First-principles data

With PBEsol, we obtain for neutral C at an interstitial site (C_i) in hexagonal Ta5Si3 (P63/mcm, hexagonal) (32-atom supercell, Ta-rich conditions) a defect formation enthalpy ΔHf of -3.0 eV. Calculations on neutral antisite Au on the In sublattice (Au_In) (4-fold site) in In6Au4Rb (P-6m2, hexagonal) (pure-element reservoirs, 33-atom supercell) with r2SCAN yield a defect formation enthalpy ΔHf of 0.4 eV. Calculations on a neutral O-site vacancy (V_O) (next to 6 Zn) in Zn3MgO4 (Pm-3m, cubic) (pure-element reservoirs, 32-atom supercell) with PBEsol+D3 (remark: doubtful: it includes the strain energy of another functional's geometry) yield a defect formation enthalpy ΔHf of 4.7 eV. Calculations on a neutral Al-on-Zr antisite (site 2 of 3) in Zr5Al2C3 (R-3m) (30-atom cell, from the pure elements) with PBEsol yield a defect formation enthalpy ΔHf of 2.1 eV. Calculations on a neutral Al vacancy (site 2 of 2) in dhcp Al (P63/mmc) (36-atom cell, from the pure elements) with AM05 (remark: doubtful: it includes the strain energy of another functional's geometry) yield a defect formation enthalpy ΔHf of 1.0 eV. With LDA, we obtain for a neutral Rh-site vacancy (V_Rh) in Al4RhIr (I4/mmm, tetragonal) (pure-element reservoirs, 24-atom supercell) (remark: doubtful: it includes the strain energy of another functional's geometry) a defect formation enthalpy ΔHf of 3.0 eV. Calculations on a neutral Te-site vacancy (V_Te) (next to 3 Mg and 1 Zn) in ZnMgTe2 (P3m1, trigonal) (pure-element reservoirs, 36-atom supercell) with revTPSS (remark: doubtful: it includes the strain energy of another functional's geometry) yield a defect formation enthalpy ΔHf of 2.9 eV. With PET-OMat-S (machine-learned potential), we obtain for a neutral S-site vacancy (V_S) (site 3 of 4) in 6R-TaS2 (24-atom supercell, S-rich conditions) (remark: doubtful: it includes the strain energy of another functional's geometry) a defect formation enthalpy ΔHf of 2.8 eV. With PBEsol, we obtain for neutral antisite Se on the Ag sublattice (Se_Ag) in Ag4Na4SeSTe2 (I4mm, tetragonal) (pure-element reservoirs, 24-atom supercell) a defect formation enthalpy ΔHf of 1.1 eV. Calculations on a neutral N-site vacancy (V_N) in ZrN (P63/mmc, hexagonal) (36-atom supercell, Zr-rich conditions) with LDA (remark: doubtful: it includes the strain energy of another functional's geometry) yield a defect formation enthalpy ΔHf of -0.2 eV. With PBEsol, we obtain for neutral interstitial O (O_i) in NbTaLiNaO6 (R3, rhombohedral) (pure-element reservoirs, 40-atom supercell) (remark: doubtful: it includes the strain energy of another functional's geometry) a defect formation enthalpy ΔHf of 1.2 eV. With SevenNet-l3i5 (machine-learned potential), we obtain for neutral interstitial K (K_i) in NaK2Cl3 (P-3m1, trigonal) (biaxially strained by -1.2% in the (0001) plane ({111} in cubic notation), cell of 24 atoms, elemental reference states) a defect formation enthalpy ΔHf of -0.6 eV.